Formula & Space group & System & Method & Result & observed \\
\hline
Ba2Mn2P2O & R-3m & - & r2SCAN meta-GGA & maximum local moment m$_{max}$ 3.86 μB; net magnetization 0.00 T; spin polarization ratio at the Fermi energy (absolute value) 0.0 %; energy change from FM to the most stable non-FM ordering -350 meV per magnetic atom & - \\
magnesium telluride & P4$_2$/mnm & - & HSEsol & ΔE$_f$ -0.98 eV/atom & MgTe (phase not stated): formation enthalpy = -50 kcal/mol (298 K) \\
V$_2$MoSnH & Ama2 & - & r2SCAN meta-GGA & V/N 12.8 Å³/atom & - \\
Cu2CdSiSe4 & I-42m & - & HSEsol & ΔE$_f$ -0.53 eV/atom & - \\
rubidium peroxide & Immm & - & r2SCAN meta-GGA & shear modulus G 11 GPa; E 29 GPa & - \\
W$_2$SeS$_3$ & P$\bar{6}$m2 & - & HSE06 hybrid DFT & calculated bandgap energy 1.42 eV & - \\
perovskite TlCrO$_3$ & - & - & PBEsol+DMFT at 600 K & smaller of the magnetic-ion shares of the valence and conduction band edge states in DMFT, taken as 0 when no gap exists or a wide band sets it 0.0 %; mean persistent Cr moment (DMFT) 2.9 μB & - \\
TiHg$_2$I$_6$ & P$\bar{1}$ & compare: mixture & DFT (PBE) & equilibrium volume V$_0$ (GGA-PBE) 46.32 Å³/atom; ΔE$_f$ (PBE) -0.484 eV/atom & - \\
TlCr(SO$_4$)$_2$ & C2/m & - & r2SCAN+U & ΔE$_f$ -1.73 eV/atom & - \\
VN$_2$ & I4/mcm & - & r2SCAN meta-GGA & ΔE$_f$ -0.48 eV/atom & - \\
HfBe$_{12}$ & I4/mmm & - & r2SCAN+rVV10 & calculated bandgap energy 0.00 eV & - \\
LuScBr3Cl3 & R3 & - & DFT (PBE) & ΔE$_f$ -2.01 eV/atom & - \\
BaBiCuS$_3$ & Cmcm & - & r2SCAN meta-GGA & V/N 24.1 Å³/atom & - \\
L21 Fe$_2$TaGa & - & - & DFT (PBE) & V/N 12.9 Å³/atom & - \\
AuSeBr & P21/c & - & HSE06 hybrid DFT & calculated bandgap energy 1.56 eV & - \\
orthorhombic vanadium(III) phosphate & Cmcm & - & r2SCAN+U & net magnetization 0.00 μ_B/atom & - \\